- reaction Al(CH3)2Cl* + ZrCl4* → Al(CH3)2Cl2* + ZrCl3* on Al-terminated D023-ZrAl3(110): harmonic transition-state theory on r2SCAN+rVV10//rev-vdW-DF2 (remark: the same calculation in rev-vdW-DF2 missed its lab check on barriers; the saddle is only one stage's, and another may be higher; DFT didn't follow the whole path) lg(k_f/s⁻¹) at 200 °C, site-normalised, unit coverages -1.6, lg(k_f/s⁻¹) at 300 °C, site-normalised, unit coverages 1.1, lg(k_f/s⁻¹) at 400 °C, site-normalised, unit coverages 3.0, log10 of the backward rate constant in site⁻¹ s⁻¹ at 300 °C and unit coverages 8.8